[r2SCAN] amorphous indium gallium zinc oxide with an atomic ratio of In:Ga:Zn = 1:3:2, Ga atom (neighbours O at 1.85, 1.87, 1.92, 2.01 and 2.07 Å; nearest metal Ga at 2.80 Å; 5.24 Å from the defect) at an O vacancy (charge +1; the missing O was bonded to 2 In, 1 Ga and 1 Zn; nearest metals In at 2.0 Å, In at 2.0 Å, Ga at 2.2 Å, Zn at 2.5 Å and Zn at 3.6 Å) (remark: a learned potential made the glass; this form is never the stable one in HSE06): spin-up minus spin-down s-electron count in the atomic PAW sphere = 0.003 electrons, p spin population ρ_p inside the atom's PAW sphere = 0.002 electrons, on-site d spin population (PAW sphere) = 0.001 electrons
[HSE06 on r²SCAN geometries] amorphous InGaZnO4 of low density (5.53 g/cm³), Zn atom (neighbours O at 1.96, 1.98, 2.01 and 2.02 Å; H at 1.73 Å; nearest metal Zn at 2.81 Å; 1.73 Å from the defect) at interstitial H (charge 0; as H on metal; nearest metals Zn at 1.7 Å, Zn at 1.8 Å, Ga at 2.6 Å, Ga at 3.3 Å and Zn at 3.3 Å) (remark: a learned potential made the glass; this form is never the stable one in HSE06): spin-up minus spin-down s-electron count in the atomic PAW sphere = -0.016 electrons, p spin population ρ_p inside the atom's PAW sphere = -0.008 electrons, on-site d spin population (PAW sphere) = 0.084 electrons
[LAK on r²SCAN geometries] amorphous gallium-zinc oxide (5:1 Ga:Zn), Ga atom (neighbours O at 1.80, 1.84, 1.85 and 1.88 Å; nearest metal Ga at 3.09 Å; 4.49 Å from the defect) at an O vacancy holding one H (charge 0; as H on metal; the missing O was bonded to 3 Ga; nearest metals Ga at 1.7 Å, Ga at 1.9 Å, Ga at 2.1 Å, Ga at 3.4 Å and Ga at 3.5 Å) (remark: a learned potential made the glass; it may ionize in a larger cell; this form is never the stable one in HSE06): spin-up minus spin-down s-electron count in the atomic PAW sphere = 0.010 electrons, p spin population ρ_p inside the atom's PAW sphere = 0.007 electrons, on-site d spin population (PAW sphere) = 0.001 electrons
[r2SCAN] amorphous indium gallium zinc oxide with an atomic ratio of In:Ga:Zn = 1:2:1, In atom (neighbours O at 2.09, 2.10, 2.13 and 2.22 Å; H at 2.23 Å; nearest metal Ga at 2.76 Å; 1.84 Å from the defect) at an O vacancy holding one H (charge 0; as H on metal; the missing O was bonded to 1 In, 2 Ga and 1 Zn; nearest metals Ga at 1.7 Å, In at 1.8 Å, Ga at 2.1 Å, Zn at 2.6 Å and Zn at 3.6 Å) (remark: a learned potential made the glass; this form is never the stable one in HSE06): spin-up minus spin-down s-electron count in the atomic PAW sphere = 0.045 electrons, p spin population ρ_p inside the atom's PAW sphere = 0.054 electrons, on-site d spin population (PAW sphere) = 0.015 electrons
[HSE06 on r²SCAN geometries] amorphous indium gallium zinc oxide with an atomic ratio of In:Ga:Zn = 1:3:6, In atom (neighbours O at 2.11, 2.11, 2.12, 2.20 and 2.24 Å; nearest metal Zn at 3.10 Å; 8.13 Å from the defect) at an O vacancy (charge +1; the missing O was bonded to 1 In and 2 Zn; nearest metals In at 2.0 Å, Zn at 2.5 Å, Zn at 2.9 Å, Zn at 2.9 Å and Zn at 3.0 Å) (remark: a learned potential made the glass; it may ionize in a larger cell; this form is never the stable one in HSE06): spin-up minus spin-down s-electron count in the atomic PAW sphere = 0.001 electrons, p spin population ρ_p inside the atom's PAW sphere = 0.000 electrons, on-site d spin population (PAW sphere) = 0.000 electrons
[HSE06 on r²SCAN geometries] amorphous gallium-zinc oxide (1:1 Ga:Zn), Zn atom (neighbours O at 1.91, 1.96, 1.99 and 2.17 Å; nearest metal Ga at 2.85 Å; 4.55 Å from the defect) at an O vacancy (charge +1; the missing O was bonded to 2 Ga and 1 Zn; nearest metals Ga at 1.8 Å, Zn at 2.5 Å, Ga at 2.7 Å, Zn at 3.6 Å and Ga at 3.7 Å) (remark: a learned potential made the glass; this form is never the stable one in HSE06): spin-up minus spin-down s-electron count in the atomic PAW sphere = 0.002 electrons, p spin population ρ_p inside the atom's PAW sphere = 0.002 electrons, on-site d spin population (PAW sphere) = 0.000 electrons
[r2SCAN] amorphous indium-gallium oxide (1:5 In:Ga), Ga atom (neighbours O at 1.86, 1.92 and 1.94 Å; nearest metal Ga at 3.09 Å; 1.55 Å from the defect) with the most spin in its sphere at an O vacancy (charge +1; the missing O was bonded to 1 In and 2 Ga; nearest metals Ga at 1.5 Å, Ga at 2.5 Å, In at 2.6 Å, In at 3.4 Å and Ga at 3.6 Å) (remark: a learned potential made the glass; this form is never the stable one in HSE06): spin-up minus spin-down s-electron count in the atomic PAW sphere = 0.166 electrons, p spin population ρ_p inside the atom's PAW sphere = 0.111 electrons, on-site d spin population (PAW sphere) = 0.004 electrons
[LAK on r²SCAN geometries] amorphous In-Ga-Zn oxide (In:Ga:Zn = 1:1:2), In atom (neighbours O at 2.05, 2.09, 2.13, 2.17 and 2.21 Å; nearest metal Zn at 3.03 Å; 4.07 Å from the defect) at an O vacancy (charge +1; the missing O was bonded to 3 In and 1 Zn; nearest metals Zn at 1.9 Å, In at 2.1 Å, In at 2.4 Å, In at 2.7 Å and Zn at 3.6 Å) (remark: a learned potential made the glass; it may ionize in a larger cell; this form is never the stable one in HSE06): spin-up minus spin-down s-electron count in the atomic PAW sphere = 0.008 electrons, p spin population ρ_p inside the atom's PAW sphere = 0.003 electrons, on-site d spin population (PAW sphere) = 0.001 electrons